aqueous Al-O scission with F⁻ as the etching species (AlF₂(H₂O)-OAl(OH)₂(H₂O) cluster for Al₂O₃), 3 further explicit waters, etchant at 1 mol/L, a path on which the metal first binds the new group by B3LYP-D4/C-PCM (remark: this method missed its lab check; the metal has fewer neighbors than in many solids, so may react far more easily than its film; the metal may hold too few waters; ωB97M-V's barriers on metals are below measured ones; forms with a further bridge, which can be much lower, were left out) → Gibbs energy rise at 25 °C (between the two points that set ωB97M-V's barrier) 37.5 kJ/mol
aqueous Si-O scission with F⁻ as the etching species (Si(OH)F₂-OSiH₃ cluster for SiO₂), 3 further explicit waters, etchant at 1 mol/L, associative path by B3LYP-D4/C-PCM (remark: this method missed its lab check) → Gibbs energy rise at 25 °C (between the two points that set ωB97M-V's barrier) 69.0 kJ/mol
aqueous oxidation of the Si-As bond of Si(OH)3-AsH2 (a cluster model of arsenic-doped silicon) by HO2⁻, 3 further explicit waters, etchant at 1 mol/L, multistep oxidation by B3LYP-D4/C-PCM (remark: this method missed its lab check) → Gibbs energy rise at 25 °C (between the two points that set ωB97M-V's barrier) 44.6 kJ/mol
aqueous-phase Si–O bond scission in the SiO₂ model cluster Si(OH)F₂-OSiH₃ by H2O with the assistance of H₂PO₄⁻, 3 further explicit waters, etchant at 1 mol/L, associative path by B3LYP-D4/C-PCM (remark: this method missed its lab check) → Gibbs energy rise at 25 °C (between the two points that set ωB97M-V's barrier) 32.5 kJ/mol
the aqueous oxidation of the Si-Si bond of SiH2(OH)-SiF3 (a cluster model of silicon) by HO2⁻, 3 further explicit waters, etchant at 1 mol/L, multistep oxidation by B3LYP-D4/C-PCM (remark: this method missed its lab check) → Gibbs energy rise at 25 °C (between the two points that set ωB97M-V's barrier) 22.1 kJ/mol
hydrolytic cleavage of the silicon–nitrogen bond of the SiCN model compound Si(NH₂)₃-N(CH₃)₂ facilitated by aqueous H₃PO₄, 3 further explicit waters, etchant at 1 mol/L, associative path by B3LYP-D4/C-PCM (remark: this method missed its lab check; probably overstates the barrier, as another protonated group would leave first; ωB97M-V's Si-N barriers are far below those from measured etch rates) → Gibbs energy rise at 25 °C (between the two points that set ωB97M-V's barrier) 85.4 kJ/mol
aqueous cleavage of the Si-O bond of Si(OH)2-O in the ring Si(OH)2O(Si(OH)2O) (a cluster model of strained SiO2) by water, 3 further explicit waters, in pure water, associative path by B3LYP-D4/C-PCM (remark: this method missed its lab check) → Gibbs energy rise at 25 °C (between the two points that set ωB97M-V's barrier) 19.8 kJ/mol
the aqueous cleavage of the Si-N bond of Si(OH)2-NH in the ring Si(OH)2NH(SiH2NH)3 (a cluster model of silicon nitride) by H3PO4, 3 further explicit waters, etchant at 1 mol/L, associative path by B3LYP-D4/C-PCM (remark: this method missed its lab check; ωB97M-V's Si-N barriers are far below those from measured etch rates) → Gibbs energy rise at 25 °C (between the two points that set ωB97M-V's barrier) 32.7 kJ/mol
splitting of the SiH-Si bond by HF₂⁻ beneath the dimer of a water-solvated nine-atom Si(100) cage with dangling bonds saturated by hydrogen, 3 further explicit waters, etchant at 1 mol/L, direct path with no adduct by B3LYP-D4/C-PCM (remark: this method missed its lab check; a lower path may exist) → Gibbs energy rise at 25 °C (between the two points that set ωB97M-V's barrier) 133.0 kJ/mol
Ge-H bond cleavage in GeH(SiH₃)F-H (a cluster model of SiGe) by F⁻ in aqueous solution, 3 further explicit waters, etchant at 1 mol/L, associative path by B3LYP-D4/C-PCM (remark: this method missed its lab check; ωB97M-V's barriers for Ge and SiGe are far above those from measured etch rates) → Gibbs energy rise at 25 °C (between the two points that set ωB97M-V's barrier) 147.8 kJ/mol
aqueous cleavage of the Si-N bond of Si(OSi(OH)3)(OH)2-NHSiH3 (a cluster model of nitride with silica on it) by H3PO4, 3 further explicit waters, etchant at 1 mol/L, associative path by B3LYP-D4/C-PCM (remark: this method missed its lab check; ωB97M-V's Si-N barriers are far below those from measured etch rates) → Gibbs energy rise at 25 °C (between the two points that set ωB97M-V's barrier) 16.0 kJ/mol
wet-etch step in which H₃PO₄ in water breaks the Mo-O bond of the MoO₃ cluster model MoO₂(OH)-OMoO₂OH, 3 further explicit waters, etchant at 1 mol/L, a path on which the metal first binds the new group by B3LYP-D4/C-PCM (remark: this method missed its lab check; the metal has fewer neighbors than in many solids, so may react far more easily than its film; the metal may hold too few waters; ωB97M-V's barriers on metals are below measured ones; forms with a further bridge, which can be much lower, were left out) → Gibbs energy rise at 25 °C (between the two points that set ωB97M-V's barrier) 3.1 kJ/mol
the aqueous cleavage of the Ga-As bond of Ga(OH)2(H2O)-AsH2 (a cluster model of GaAs) by acetic acid, 3 further explicit waters, etchant at 1 mol/L, a path on which the metal first binds the new group by B3LYP-D4/C-PCM (remark: this method missed its lab check; a lower path may exist; the metal has fewer neighbors than in many solids, so may react far more easily than its film; the metal may hold too few waters; ωB97M-V's barriers on metals are below measured ones) → Gibbs energy rise at 25 °C (between the two points that set ωB97M-V's barrier) 93.3 kJ/mol
Si-C bond-breaking step in wet etching of low-k SiCOH (modeled by the SiF₃-CH₃ cluster) by aqueous HF₂⁻, 1 further explicit water, etchant at 1 mol/L, associative path by B3LYP-D4/C-PCM (remark: this method missed its lab check; B3LYP-D4 and ωB97M-V disagree, so the saddle may be misplaced; with so few waters the separated reactants lie too high, so the etchant seems too reactive) → Gibbs energy rise at 25 °C (between the two points that set ωB97M-V's barrier) 150.5 kJ/mol
aqueous Ga-O scission with F⁻ as the etching species (Ga(OH)₂(H₂O)-OGa(OH)₂(H₂O) cluster for Ga₂O₃), 3 further explicit waters, etchant at 1 mol/L, a path on which the metal first binds the new group by B3LYP-D4/C-PCM (remark: this method missed its lab check; the metal has fewer neighbors than in many solids, so may react far more easily than its film; the metal may hold too few waters; ωB97M-V's barriers on metals are below measured ones; forms with a further bridge, which can be much lower, were left out) → Gibbs energy rise at 25 °C (between the two points that set ωB97M-V's barrier) 22.8 kJ/mol
aqueous-phase reaction of HF, aided by H₃O⁺, with the silicon nitride model compound SiF₃-N(SiH₃)₂ to break the Si–N bond, 3 further explicit waters, etchant at 1 mol/L, its parts already together, associative path by B3LYP-D4/C-PCM (remark: this method missed its lab check; ωB97M-V's Si-N barriers are far below those from measured etch rates) → Gibbs energy rise at 25 °C (between the two points that set ωB97M-V's barrier) 50.6 kJ/mol
splitting of the silicon–hydrogen bond of Si(GeH₃)₂F–H (a cluster mimicking SiGe) by solvent water, 3 further explicit waters, in pure water, associative path by B3LYP-D4/C-PCM (remark: this method missed its lab check) → Gibbs energy rise at 25 °C (between the two points that set ωB97M-V's barrier) 85.7 kJ/mol
aqueous cleavage of the Ga-O bond of Ga(OH)2(H2O)-OIn(OH)2(H2O) (a cluster model of an oxide of In, Ga, Zn or Sn, such as IGZO or ITO) by HF2⁻, 3 further explicit waters, etchant at 1 mol/L, a path on which the metal first binds the new group by B3LYP-D4/C-PCM (remark: this method missed its lab check; rough, as its top isn't a saddle; the metal has fewer neighbors than in many solids, so may react far more easily than its film; the metal may hold too few waters; ωB97M-V's barriers on metals are below measured ones; forms with a further bridge, which can be much lower, were left out) → Gibbs energy rise at 25 °C (between the two points that set ωB97M-V's barrier) 15.5 kJ/mol
the aqueous oxidation of the Ge-Si bond of Ge(OH)3-SiH3 (a cluster model of SiGe) by HO2⁻, 3 further explicit waters, etchant at 1 mol/L, multistep oxidation by B3LYP-D4/C-PCM (remark: this method missed its lab check; ωB97M-V's barriers for Ge and SiGe are far above those from measured etch rates) → Gibbs energy rise at 25 °C (between the two points that set ωB97M-V's barrier) 68.9 kJ/mol
aqueous cleavage of the Y-O bond of Y(OH)2(H2O)-OSi(OH)3 (a cluster model of a silicate of Y) by acid hydrolysis with H3O⁺, 3 further explicit waters, etchant at 1 mol/L, hydrolysis by B3LYP-D4/C-PCM (remark: this method missed its lab check; the metal has fewer neighbors than in many solids, so may react far more easily than its film; the metal may hold too few waters; ωB97M-V's barriers on metals are below measured ones; forms with a further bridge, which can be much lower, were left out) → Gibbs energy rise at 25 °C (between the two points that set ωB97M-V's barrier) 39.2 kJ/mol
cleavage of the Ge–Ge bond in the Ge cluster model GeH₂(GeH₃)-GeH₃ by aqueous H₂F₃⁻, 3 further explicit waters, etchant at 1 mol/L, direct path with no adduct by B3LYP-D4/C-PCM (remark: this method missed its lab check; ωB97M-V's barriers for Ge and SiGe are far above those from measured etch rates) → Gibbs energy rise at 25 °C (between the two points that set ωB97M-V's barrier) 163.7 kJ/mol
Ge–H bond cleavage by F⁻ in the germanium cluster model Ge(GeH₃)₂F–H in aqueous solution, 3 further explicit waters, etchant at 1 mol/L, associative path by B3LYP-D4/C-PCM (remark: this method missed its lab check; ωB97M-V's barriers for Ge and SiGe are far above those from measured etch rates) → Gibbs energy rise at 25 °C (between the two points that set ωB97M-V's barrier) 158.4 kJ/mol
HO₂⁻-mediated Si–H bond oxidation of the SiGe model cluster SiH₂(GeH₃)–H in aqueous solution, 3 further explicit waters, etchant at 1 mol/L, multistep oxidation by B3LYP-D4/C-PCM (remark: this method missed its lab check) → Gibbs energy rise at 25 °C (between the two points that set ωB97M-V's barrier) 81.7 kJ/mol
Zr–O bond cleavage in ZrF₃-OZr(OH)₃ (a cluster model of ZrO₂) by HF₂⁻ in aqueous solution, 3 further explicit waters, etchant at 1 mol/L, a path on which the metal first binds the new group by B3LYP-D4/C-PCM (remark: this method missed its lab check; the metal has fewer neighbors than in many solids, so may react far more easily than its film; the metal may hold too few waters; ωB97M-V's barriers on metals are below measured ones; forms with a further bridge, which can be much lower, were left out) → Gibbs energy rise at 25 °C (between the two points that set ωB97M-V's barrier) 55.7 kJ/mol
the aqueous cleavage of the Zr-N bond of Zr(OH)3-NH2 (a cluster model of the oxidised surface of a nitride of Zr) by HF, 3 further explicit waters, etchant at 1 mol/L, a path on which the metal first binds the new group by B3LYP-D4/C-PCM (remark: this method missed its lab check; the metal has fewer neighbors than in many solids, so may react far more easily than its film; the metal may hold too few waters; ωB97M-V's barriers on metals are below measured ones) → Gibbs energy rise at 25 °C (between the two points that set ωB97M-V's barrier) 49.3 kJ/mol
In–N bond cleavage in [In(OH)₃–NH₂]⁻ (a cluster model of InN in alkaline solution) by aqueous OH⁻, 3 further explicit waters, etchant at 1 mol/L, hydrolysis by B3LYP-D4/C-PCM (remark: this method missed its lab check; continuum solvation is poor at so high a charge; the metal has fewer neighbors than in many solids, so may react far more easily than its film; the metal may hold too few waters; ωB97M-V's barriers on metals are below measured ones) → Gibbs energy rise at 25 °C (between the two points that set ωB97M-V's barrier) 24.7 kJ/mol
aqueous cleavage of the Sn-O bond of Sn(OH)3-OIn(OH)2(H2O) (a cluster model of an oxide of In, Ga, Zn or Sn, such as IGZO or ITO) by HCl, 3 further explicit waters, etchant at 1 mol/L, its parts already together, a path on which the metal first binds the new group by B3LYP-D4/C-PCM (remark: this method missed its lab check; the metal has fewer neighbors than in many solids, so may react far more easily than its film; the metal may hold too few waters; ωB97M-V's barriers on metals are below measured ones; forms with a further bridge, which can be much lower, were left out) → Gibbs energy rise at 25 °C (between the two points that set ωB97M-V's barrier) 56.2 kJ/mol
aqueous-phase Si–C bond cleavage by H2O in a Si(OSiH₃)(OH)₂-CH₃ cluster model of low-k organosilicate glass, 3 further explicit waters, in pure water, associative path by B3LYP-D4/C-PCM (remark: this method missed its lab check; a lower path may exist) → Gibbs energy rise at 25 °C (between the two points that set ωB97M-V's barrier) 219.8 kJ/mol
oxidation of the Ge–Ge bond in the germanium cluster model Ge(GeH₃)₃–GeH₃ by peracetic acid in aqueous solution, 3 further explicit waters, etchant at 1 mol/L, one-step oxidation by B3LYP-D4/C-PCM (remark: this method missed its lab check; B3LYP-D4 and ωB97M-V disagree, so the saddle may be misplaced; ωB97M-V's barriers for Ge and SiGe are far above those from measured etch rates) → Gibbs energy rise at 25 °C (between the two points that set ωB97M-V's barrier) 119.8 kJ/mol
aqueous cleavage of the Si-N bond of Si(OSi(OH)3)(OH)2-NHSiH3 (a cluster model of nitride with silica on it) by acid hydrolysis with H3O⁺, 3 further explicit waters, etchant at 1 mol/L, associative path by B3LYP-D4/C-PCM (remark: this method missed its lab check; ωB97M-V's Si-N barriers are far below those from measured etch rates) → Gibbs energy rise at 25 °C (between the two points that set ωB97M-V's barrier) 39.9 kJ/mol
aqueous cleavage of the Si-Si bond of SiH-Si under the dimer of a nine-atom cage cut from Si(100) and capped with H (a cluster model of silicon) by F⁻, 3 further explicit waters, etchant at 1 mol/L, direct path with no adduct by B3LYP-D4/C-PCM (remark: this method missed its lab check) → Gibbs energy rise at 25 °C (between the two points that set ωB97M-V's barrier) 126.2 kJ/mol
aqueous oxidation of the Ge-Si bond of Ge(SiH3)(OH)2-SiH3 (a cluster model of SiGe) by peracetic acid with HF, 3 further explicit waters, etchant at 1 mol/L, its parts already together, multistep oxidation by B3LYP-D4/C-PCM (remark: this method missed its lab check; ωB97M-V's barriers for Ge and SiGe are far above those from measured etch rates) → Gibbs energy rise at 25 °C (between the two points that set ωB97M-V's barrier) 67.4 kJ/mol